DFT results

crystal	symmetry	experiment	functional	E_f [eV atom⁻¹]
orthorhombic BaNdInO4	#63	-	DFT-r2SCAN	-2.79
cubic Th3InC	#221	-	DFT-PBEsol	-0.30
Hf4CN3	Cmmm	-	DFT-r2SCAN	-1.74
trigonal Hg4TaCl6	#162	-	r2SCAN+rVV10	-1.02
BeICl	I212121	-	rev-vdW-DF2	-1.05
tetragonal Na2Hg3PbBi4	#123	-	r2SCAN+rVV10	-0.05
α-MoB2	-	formation enthalpy -96.2 kJ/mol (hexagonal, 298 K)	DFT-r2SCAN	-0.27
tetragonal Hf3TcNi2Sb3	#119	-	DFT-r2SCAN	-0.60